| crystal | space group | method | result |
|---|---|---|---|
| Ba3Ge4Si2 | C2/m | r²SCAN | elastic constant (C46) -0.8 GPa |
| Ga3Rh4Y | R-3m | r²SCAN | absorption of a small sphere in water (400 to 700 nm) 14 μm²/μm³; absorption of a small sphere in water (700 to 1350 nm) 4.9 μm²/μm³ |